Computed values

SevenNet-l3i5 (machine-learned potential) predicts that CdHg4SeTe4 in Imm2, No. 44 has a Voigt–Reuss–Hill shear modulus of 12.02 GPa, a polycrystalline Young's modulus (Hill) of 32.32 GPa, a Hill-averaged Poisson ratio of 0.345, an isotropic aggregate V_P of 2.686 km/s, an aggregate shear-wave velocity V_S of 1.308 km/s and a Debye temperature from elastic constants of 133.0 K.
OFR2 predicts that SnSTe in Pm (Pm order with 63% unlike pairs) (remark: doubtful: a label or description may not fit the structure that was computed) has a density of states within about 0.4 eV of the Fermi energy of 0.201 states/eV per atom.
HSE06 predicts that MgCd2Sn2S5 in R-3m, No. 166 has a calculated VBM–CBM gap of 0.8 eV.
PBEsol predicts that Cr6Al2GaB6 in C2/m, No. 12 has a density of states within about 0.4 eV of the Fermi energy of 0.595 states/eV per atom.
mBJ gives MgCdZn2O4 in R3m, No. 160 (-1% strain applied along the [0001] axis) a calculated VBM–CBM gap of 2.0 eV.
HSE06 predicts that Ti2PdNiSi4 in Pm (-2.4% uniaxial strain along [010]) has a density of states within about 0.2 eV of the Fermi energy of 0.259 states/eV per atom.
r2SCAN predicts that Cu3IrIn8 in Pm-3m, No. 221 (remark: doubtful) has a density of states within about 0.4 eV of the Fermi energy of 0.398 states/eV per atom.
PBEsol gives AgCdSbS4 in P1 a m_e* of 0.29 m_e.
LDA (VWN) predicts that FeS in P-6m2, No. 187 (remark: not the ground state) has a density of states within about 0.2 eV of the Fermi energy of 1.079 states/eV per atom, a ⟨v_F⟩ of 2.593 10⁵ m/s, a DOS spin polarization near E_F of -31.81 % and a maximum atom-resolved spin moment of 1.956 μ_B. Experiment gives FeS (hexagonal) an ordered moment of 4 μB (for Fe, neutron diffraction).
r2SCAN predicts that MoRu6Co in Cmm2, No. 35 (+1.6% strain applied along the [010] axis) has a lattice parameter a of 5.390 Å, a b lattice parameter of 8.642 Å, a cell parameter along the c axis of 4.643 Å, a ρ_calc of 11.69 g/cm3, a ⟨d_NN⟩ of 2.635 Å and a shortest Ru–neighbor distance in the first coordination shell of 2.621 Å.
LDA predicts that FePt2Ag in P4/mmm (on the lattice of FePt2Zn) has a magnetic moment of 0.8 μB per atom.
mBEEF predicts that Sr2Ca3Ir2 in C2/m, No. 12 has a formation energy per atom of -0.1 eV atom⁻¹.
SevenNet-l3i5 (machine-learned potential) predicts that Y2Pt2In in P4/mbm, No. 127 has a lowest optical phonon frequency at Γ (imaginary shown as negative) of 42.06 cm^-1.
rVV10 predicts that GaBNP in Cmm2, No. 35 has a m_e* of 0.41 m_e.
r2SCAN predicts that BaPbTi2O6 in Pmm2 has a lowest optical phonon frequency at Γ (imaginary shown as negative) of -58.43 cm^-1.
LDA predicts that Y4PtAl3 in Pmm2, No. 25 (remark: doubtful: it includes the strain energy of another functional's geometry) has a formation energy per atom of -0.6 eV atom⁻¹.
WC gives TaW2Ru in Fm-3m, No. 225 (keeping the TaW2Ag lattice) a density of states within about 0.2 eV of the Fermi energy of 0.902 states/eV per atom.
LAK predicts that TiCoNi2 in P4/mmm, No. 123 (remark: doubtful) has a density of states within about 0.2 eV of the Fermi energy of 0.407 states/eV per atom, a ⟨v_F⟩ of 2.081 10⁵ m/s, a DOS spin polarization near E_F of -73.92 % and a maximum atom-resolved spin moment of 1.341 μ_B.
PBEsol predicts that VAg2 in Immm (remark: not the ground state; doubtful) has an aggregate shear-wave velocity V_S of 2.454 km/s and a Debye temperature from elastic constants of 329.9 K.
PBEsol predicts that Nb4InGaC2 in P-6m2 (-1.6% biaxial strain in the (0001) plane) has a volume per atom of 15 Å^3/atom.
PBEsol predicts that Cs3PSeS2 in Cc, No. 9 has a volume per atom of 34 Å^3/atom.
r2SCAN predicts that WMo2IrO8 in P2/m, No. 10 has a density of states within about 0.4 eV of the Fermi energy of 0.441 states/eV per atom.
PBEsol+SOC gives RbCrSe2 in R-3m, No. 166 (↑↑↓↓) a maximum atom-resolved spin moment of 2.876 μ_B, a largest orbital moment magnitude on any atom of 0.001 μ_B and an E − E(FM start) of 58.59 meV per Cr atom.
SCAN+rVV10 predicts that Ru4Cu in Immm, No. 71 (+2.4% equibiaxial strain in (001)) has a calculated VBM–CBM gap of 0.0 eV.
TM gives HgPb2Sn2Te5 in R3m a volume per atom of 31 Å^3/atom.
r2SCAN predicts that LuAuSi in P-6m2, No. 187 (+2.25% strain along the [0001] axis, no transverse cell relaxation) has a density of states within about 0.2 eV of the Fermi energy of 0.293 states/eV per atom.
r2SCAN predicts that PbPdBN in P4/nmm, No. 129 has a volume per atom of 15 Å^3/atom.
optPBE-vdW gives AuSbO2 in P63/mmc, No. 194 a formation energy per atom of -0.8 eV atom⁻¹.
HSE06 predicts that TiZrTaSe6 in P3m1, No. 156 (+3% biaxial strain parallel to (0001), zero out-of-plane strain) has a density of states within about 0.2 eV of the Fermi energy of 0.328 states/eV per atom.
TM gives La2ZnSi in P4/mmm, No. 123 (remark: doubtful) a density of states within about 0.2 eV of the Fermi energy of 0.531 states/eV per atom.
EAM (force field) predicts that L12 Ni3Al (-0.8% strain applied along the [111] axis) has a volume per atom of 11 Å^3/atom.
r2SCAN predicts that UAuCu4 in F-43m (+0.8% uniaxial strain along [001]) (remark: not the ground state) has a magnetic moment of 0.4 μB per atom.